DFT results

When Bi2CuAgO4 in P-6m2 is calculated with GGA-PBEsol, the lowest q = 0 optical phonon frequency ν_opt (minus sign if imaginary) is 17.92 cm-1. We ran RS-DDH on KLaBr4 in P4/mmm and found that its calculated smallest direct gap is 5.670 eV. We ran r²SCAN on CaMg2P2 in I4/mmm (remark: doubtful) and found that its average electron effective mass is 0.29 m_0. When cubic V3Si (+1.5% shear deformation between [110] and [001]) is calculated with TM (remark: doubtful: the cell may not be fully relaxed), the DOS within ~0.2 eV of E_F is 1.484 states/eV per atom, the energy relative to the unstrained structure is 0.899 meV atom⁻¹ and the tangential stress is 1.270 GPa. We ran r²SCAN on Rh3PtAl4 in R-3m and found that its formation energy from the elements is -1.11 eV atom⁻¹. When Hg2Ge2As3P in C2 is calculated with HSE (remark: doubtful: it includes the strain energy of another functional's geometry), the formation energy from the elements is -0.03 eV atom⁻¹. We ran GGA-PBEsol on Mg4ZnCdSe6 in C2 and found that its formation energy from the elements is -0.97 eV atom⁻¹. We ran r²SCAN on Ni4Mo3WO16 in C2 and found that its cell length a is 9.148 Å, its lattice parameter b is 11.33 Å, its c-axis length is 6.653 Å, its D_calc is 6.318 g/cm^3, its nearest-neighbor distance averaged over all atoms is 1.869 Å and its β (conventional cell) is 132.8 degrees. We ran PBEsol+DMFT on LaCoAs in I41md and found that its largest lasting magnetic moment of any d shell in the paramagnetic regime is 0.444 Bohr magnetons, its largest instantaneous d-shell magnetic moment is 1.479 Bohr magnetons and its mass enhancement m*/m is 1.576. We ran mBEEF on PdCrSe4 in P2/m (ferromagnetic) (remark: doubtful: it includes the strain energy of another functional's geometry) and found that its formation energy from the elements is -0.37 eV atom⁻¹. When C2I4O2Pt2 in C2/c is calculated with r²SCAN (remark: doubtful), the average electron effective mass is 1.95 m_0. We ran r²SCAN on SrCaN4 in C2 and found that its cell length a is 6.451 Å, its lattice parameter b is 4.029 Å, its c-axis length is 6.671 Å, its D_calc is 3.624 g/cm^3, its nearest-neighbor distance averaged over all atoms is 1.616 Å and its β (conventional cell) is 103.8 degrees. When C2H6Hg2O6Te2 in C2/c (at 6 GPa) is calculated with rVV10, the directionally averaged hole effective mass (harmonic mean) is 1.050 m_0. We ran N12-SX on Sr2ZnAsSb in Cmc21 and found that its calculated smallest direct gap is 1.387 eV. We ran MS-PBEl on zinc-blende HgO and found that its energy relative to the rock-salt phase is -49.86 meV atom⁻¹. When Zr2V3Mo2 in R-3m is calculated with MACE-MPA-0 (machine-learned potential) (remark: doubtful: it relaxed to a cell whose proportions differ from the given one's by over 8%; without LO-TO splitting), the maximum zone-center phonon frequency (no LO-TO splitting) is 216 cm-1.